Calculated properties

PET-OMat-S (machine-learned potential) run on HfZrNbN3 (space group P3m1) finished: volume = 12 Å³/atom
PET-OMat-S (machine-learned potential) run on manganese iron selenide MnFeSe2 (space group P-3m1), uniaxial [0001] strain of -0.8% finished: volume = 16 Å³/atom
HSEsol run on S3SeW2, isolated sheet (remark: doubtful) finished: electron affinity = 3.4 eV
PBE+D3(BJ) run on MgZn2O3 (space group Cmc21), -1.5% biaxial strain in the (001) plane (remark: doubtful) finished: hole mass (harmonic mean over directions) = 0.761 m_e
PBEsol run on Sc (space group R-3m), +2% biaxial strain in the (0001) plane, other dimensions held finished: mean distance to the nearest neighbour = 3.191 Å, shortest distance from Sc to its first shell of neighbours = 3.176 Å, longest distance from Sc to its first shell of neighbours = 3.321 Å
mBJ run on CGeSi14 (space group P-42m) finished: calculated band gap = 0.8 eV
r2SCAN+rVV10 run on ScMnCo intermetallic (space group Amm2), under biaxial strain of +2% in the (100) plane finished: density of states within about 0.4 eV of the Fermi level = 0.777 states/eV per atom, spin polarisation near the Fermi level = -21.38 %, largest spin moment on one atom = 3.088 μB
r2SCAN+SOC run on ThAu2 intermetallic (space group P6/mmm), under an applied pressure of 1.5 GPa finished: density of states within about 0.2 eV of the Fermi level = 0.528 states/eV per atom, mean Fermi velocity = 5.013 10⁵ m/s